First-principles data

MnKRbF6 in F-43m, all spins aligned parallel by Hartree-Fock -> net magnetization 0.3 μB per atom
Cu2DySi2 in I4/mmm, -1% strain applied along the [001] axis by MS-B86bl (remark: doubtful: the cells may be in different spin or electronic states, so their differences needn't come from the stated change) -> net magnetization 0.9 μB per atom
PtMn5 in Cmmm by LDA -> net magnetization 0.0 μB per atom
HgMn3Se3Te in P3m1 by HSE06 (remark: not the ground state) -> net magnetization 1.9 μB per atom
C6H15Cl3CuN2O in Pna21, external pressure of 1.5 GPa by HSE06+D3(BJ) -> net magnetization 0.0 μB per atom
Al11Cr4 in P-1, external pressure of 4 GPa by PBEsol (remark: doubtful: the cells may differ in a second way, such as a distortion that only some of them made, so their differences needn't come from the stated change) -> net magnetization 0.0 μB per atom
Pd2CrO6 in C2/m, FM state by r2SCAN+rVV10 -> net magnetization 0.2 μB per atom
RhCrF6 in P-31c, constrained to the CuRhF6 lattice by r2SCAN -> net magnetization 0.4 μB per atom